Simulation summary

When Co2NiSi6 (space group P-3m1, #164) is calculated with GGA-PBE, the lattice constant a is 3.800 Å, the lattice constant c is 9.369 Å, the density is 4.891 g/cm³ and the mean distance to the nearest neighbour is 2.310 Å.
When Fe2Cu2InAl (space group P-6m2) (at 2.5 GPa) is calculated with GGA-PBE, the lattice constant a is 4.258 Å, the lattice constant c is 5.250 Å, the density is 7.667 g/cm³, the mean distance to the nearest neighbour is 2.438 Å, the shortest distance from In to its first shell of neighbours is 2.458 Å and the longest distance from In to its first shell of neighbours is 2.842 Å.